Computed values

r²SCAN+rVV10 gives CsSe4S5 in P-1 an energy above competing phases of 81 meV/atom and a cohesive energy of 2.89 eV/atom.

r²SCAN gives CaHf$_2$N$_3$ in P$\bar{3}$m1, trigonal an energy above competing phases of -10 meV/atom and a states at Fermi level of 0.17 per eV per atom.

r²SCAN gives PrIr₄Hg₂B₂ in P3̄1m, trigonal an energy above competing phases of 38 meV/atom and a states at Fermi level of 0.38 per eV per atom.

r²SCAN+U gives ZnMo$_2$O$_4$ in Pbcm, orthorhombic an energy above competing phases of 77 meV/atom.

r²SCAN predicts that Li4CdGe2TeSe6 in Cc has an energy above competing phases of 12 meV/atom and a cohesive energy of 3.18 eV/atom.

r²SCAN predicts that BiHf23O48 in Imm2 has an energy above competing phases of 56 meV/atom.

r²SCAN+rVV10 gives (H$_3$O)$_8$NiSn$_3$Cl$_{24}$·32H$_2$O in P$\bar{1}$, triclinic an energy above competing phases of 12 meV/atom and a cohesive energy of 3.41 eV/atom.

r²SCAN+rVV10 gives LiGdGe30Te24Se8 in P1 (remark: with spin-orbit coupling) an energy above competing phases of 67 meV/atom.

r²SCAN gives Ta3VN4 in P-6m2 an energy above competing phases of 56 meV/atom and a states at Fermi level of 0.05 per eV per atom.

r²SCAN gives ZrOsP in P$\bar{6}$2m, hexagonal (remark: with spin-orbit coupling) an energy above competing phases of 38 meV/atom.

r²SCAN gives Ni$_{10}$Ir$_5$OsTe$_{32}$ in C2/m, monoclinic an energy above competing phases of 19 meV/atom, a cohesive energy of 3.63 eV/atom and a states at Fermi level of 0.39 per eV per atom.

r²SCAN predicts that Ba$_3$Nb$_{32}$VO$_{56}$ in P1, triclinic has an energy above competing phases of 8 meV/atom.

r²SCAN+rVV10 predicts that GeWO$_4$ in C2/m, monoclinic (remark: with spin-orbit coupling) has an energy above competing phases of 42 meV/atom.

r²SCAN gives Pt$_4$Si$_7$ in R$\bar{3}$m, rhombohedral an energy above competing phases of 22 meV/atom, a cohesive energy of 5.52 eV/atom and a states at Fermi level of 0.16 per eV per atom.

r²SCAN+D4 predicts that Bi2HgO4 in C2/m has an energy above competing phases of 24 meV/atom.

r²SCAN+rVV10 predicts that CsNbWO5F2 in P1 has an energy above competing phases of 12 meV/atom.

r²SCAN predicts that TiPt$_2$Cd in P4/mmm, tetragonal has an energy above competing phases of 12 meV/atom and a states at Fermi level of 0.43 per eV per atom.

r²SCAN gives Al$_2$Si$_2$B$_2$O$_5$N$_2$(PO$_4$)(OH) in P1, triclinic an energy above competing phases of 30 meV/atom.

r²SCAN gives Hf6W3Mo2Re6Zn in R-3m (remark: with spin-orbit coupling) an energy above competing phases of 37 meV/atom.

r²SCAN predicts that Zn2Si3O8 in P4332 has an energy above competing phases of 112 meV/atom.

r²SCAN gives Ni$_{20}$GaGe$_2$B$_6$ in Fm$\bar{3}$m, cubic an energy above competing phases of 2 meV/atom and a states at Fermi level of 0.54 per eV per atom.

r²SCAN gives Zr2N2Po in I4/mmm (remark: with spin-orbit coupling) an energy above competing phases of 114 meV/atom.

r²SCAN predicts that PbZr2O6 in P21/c has an energy above competing phases of 26 meV/atom.

r²SCAN predicts that Mn$_{15}$FeV$_4$N$_{20}$ in P4/m, tetragonal has an energy above competing phases of 49 meV/atom and a states at Fermi level of 0.48 per eV per atom.